Calculated properties

P-O bond-breaking step in PSG wet etching by aqueous HF (cluster model PO(OH)₂-OSi(OH)₃), with 3 extra explicit water molecules and 1 M etchant, via an associative route by ωB97M-V/C-PCM//B3LYP-D4 (remark: this method missed its lab check) → Gibbs free energy of association of the separated reactants into the reactant complex at 25 °C 10.2 kJ/mol, relative Gibbs energy of TS1 (P-F bond forming and H transfer, 25 °C, separated reactants taken as zero) 74.7 kJ/mol, ΔG(separated reactants → intermediate adduct) at 25 °C 56.6 kJ/mol, ΔG_TS2 (P-O breaking + 2 H transfers, T = 25 °C, relative to the free reactants) 107.0 kJ/mol, free energy of the product complex with respect to the isolated reactants at 25 °C 16.7 kJ/mol
gas-phase dissociation AlCl(OtBu) → AlCl + OtBu by B2GP-PLYP-D3(BJ)//ωB97X-D3(BJ) (remark: not checked against measurements) → bond dissociation energy at 0 K 3.01 eV
Al₃Zr (I4/mmm), anti-site disordering, Al3Zr-type structure, Bragg-Williams order parameter 0.74, 1 for perfect order and 0 for a random alloy by GGA-PBEsol → d_min(Zr–Zr) 2.79 angstrom, shortest Zr–Al distance 2.73 angstrom, d_min(Al–Al) 2.60 angstrom
monoclinic HfO2 (P21/c), Ti on Hf's site, neutral, averaged over directions by PBEsol (partly with r2SCAN force constants) + T-matrix and Boltzmann transport (remark: the same calculation in r2SCAN missed its lab check; the host's anharmonic force constants fit less well than usual) → 300 K lattice thermal conductivity at a defect density of 1E17 cm-3 13.1 W m⁻¹ K⁻¹, phonon thermal conductivity at 300 K and a defect density of 1 × 10¹⁸ cm⁻³ 13.1 W m⁻¹ K⁻¹, lattice thermal conductivity κl (300 K, 1e19 defects/cm³) 13.0 W m⁻¹ K⁻¹, lattice contribution to the thermal conductivity at 300 K with 1 × 10²⁰ defects per cm³ 12.3 W m⁻¹ K⁻¹, κL at 300 K with 1 × 10²¹ defects/cm³ 8.66 W m⁻¹ K⁻¹
unsupported 4-cation-layer (101) slab cleaved from ferroelectric o-ZrO₂ (Pca21), polar axis [001], adsorbed species: OH⁻ (positive face) and H⁺ (negative face), 1 each per 37 Å² by r2SCAN+rVV10 (remark: not checked against measurements; sensitive to the arrangement of H; the k-mesh can miss a band edge) → ionisation energy of the positively polarised face 6.14 eV, IE of the P⁻ face 6.33 eV, Eea (positively polarised face) 2.01 eV, electron affinity E_vac − EC on the side with negative bound polarization charge 2.21 eV, calculated VBM–CBM gap (counting any surface states) 4.1 eV
H atom transfer from adsorbed SiH₂ to the Si-terminated (112) surface of tetragonal WSi₂, leaving SiH* by harmonic transition-state theory on r2SCAN+rVV10//rev-vdW-DF2 (remark: the same calculation in rev-vdW-DF2 missed its lab check on barriers; the barrier may be too low, as DFT didn't follow the whole path) → 200 °C forward rate constant, log10(k/s⁻¹) 6.3, 300 °C forward rate constant, log10(k/s⁻¹) 7.4, 400 °C forward rate constant, log10(k/s⁻¹) 8.2, lg(k_rev/s⁻¹) at 300 °C, site-normalised, unit coverages 5.3
bare Cu(111) versus amorphous SiO2 with 4.1 OH per nm², initial uptake of (diisopropylamino)silane after the inhibitor butanethiol (100 Pa; a layer with a one-molecule gap in each cell wherever it stays), precursor at 10 Pa by transition-state theory on rev-vdW-DF2//r2SCAN+rVV10 (no better than guessing on published processes) (remark: this method missed its lab check on sticking probabilities; first steps on ideal surfaces, not a film's selectivity; one patch of a glass that a learned potential made; the reference surface relaxed to a lower form; the slab has a lower form; this approach missed its lab check on selectivity; uptake on Cu(111) may be too high) → log10(R_Cu(111)/R_SiO₂) for uptake at 150 °C -27.5, log10(R_Cu(111)/R_SiO₂) for uptake at 250 °C -22.4
CCCCC adsorbed on the Ru(10-15) surface by RPBE//rev-vdW-DF2 (remark: the same calculation in rev-vdW-DF2 missed its lab check) → E_form using CH₄ gas and H₂ gas as references 8.42 eV
amorphous In-Ga oxide (In:Ga = 1:2), In atom (neighbours O at 2.06, 2.09, 2.10, 2.14 and 2.22 Å; nearest metal Ga at 3.13 Å; 2.52 Å from the defect) at interstitial H (charge 0; as H on metal; nearest metals Ga at 2.1 Å, Ga at 2.5 Å, In at 2.5 Å, Ga at 2.6 Å and Ga at 3.1 Å) by r2SCAN meta-GGA (remark: a learned potential made the glass; this method's Ga and In couplings were 30 to 70% too small in two measured radicals; the isotropic part lacks core polarization; this form is never the stable one in HSE06) → ¹¹⁵In isotropic hyperfine coupling constant -100 MHz, smallest-magnitude eigenvalue of the In-115 hyperfine matrix -98.0 MHz, middle eigenvalue of the In-115 hyperfine matrix (ordered by magnitude) -100 MHz, largest-magnitude principal value of the ¹¹⁵In hyperfine tensor -101 MHz
OH⁻-mediated Hf–O bond scission in the HfO₂ model cluster Hf(OH)₃-OHf(OH)₃ in water, reactants plus 3 explicit H2O, etchant conc. 1 M, hydrolysis route by LC-ωPBE-D3(BJ)/SMD//B3LYP-D4 (remark: this method missed its lab check; the metal has fewer neighbors than in many solids, so may react far more easily than its film; the metal may hold too few waters; ωB97M-V's barriers on metals are below measured ones; forms with a further bridge, which can be much lower, were left out) → largest free energy barrier at 25 °C measured from the reactants or any preceding minimum 56.0 kJ/mol, lg(k/s⁻¹) per bond from Eyring theory at 25 °C and c(etchant) = 1 mol/L 3.0
Σ37 (610)[001] symmetric tilt grain boundary in fcc Ir by r2SCAN meta-GGA (remark: not checked against measurements) → W_sep 4.65 J m-2
zinc blende GaSb by PBEsol (partly with r2SCAN force constants) + Boltzmann transport (3- and 4-phonon and isotope scattering) (remark: the host's gap nearly or wholly closes in this functional; only informally compared with measurements) → lattice thermal conductivity κL at 300 K for a boundary mean free path of 20 nm 4.12 W m⁻¹ K⁻¹, lattice thermal conductivity κL at 300 K for a boundary mean free path of 100 nm 9.43 W m⁻¹ K⁻¹, lattice thermal conductivity κL at 300 K for a boundary mean free path of 1000 nm 19.6 W m⁻¹ K⁻¹
the reaction CHCHCHCCH* → CHCHCCH* + CH* on Ni/Si-terminated NiSi(010) (axes b < a < c) by r2SCAN+rVV10//rev-vdW-DF2 (remark: the same calculation in rev-vdW-DF2 missed its lab check) → ETS − EIS, with the adsorbed reactant as initial state 1.40 eV
Al₀.₆₇Sc₀.₃₃N, layered hexagonal, buckling suppressed by constraint, Hf dopant on 18.8% and compensating V_cation on 6.25% of cation sites, fully relaxed Al₂₀Sc₁₆Hf₉N₄₈ supercell, one special quasi-random structure by DFT-LDA (remark: not checked against measurements) → lattice parameter a 3.502 angstrom, lattice constant c 4.338 angstrom
gaseous Mo(CO)2(PF3)⁺, doublet, cation of: dicarbonyl(trifluorophosphine)molybdenum by PBE0-D3(BJ)//ωB97X-D3(BJ) → electronic energy of the S = 3/2 state relative to the S = 1/2 state 0.30 eV
beta-N₄Si₃ (P6₃/m), phosphorus-for-nitrogen substitution (P_N), 3-fold Si-coordinated N site, mean distance 1.74 Å, total magnetic moment 0 μB for q = 0 and 1 μB for q = -1 by r2SCAN + one-dimensional multiphonon theory with HSE06 coupling (remark: one charge is never the lowest (negative U); other routes probably dominate; such values missed their lab check badly, and real capture can be far faster) → hole capture cross section by direct multiphonon emission at 300 K for the defect in charge state -1 1.2e-23 cm²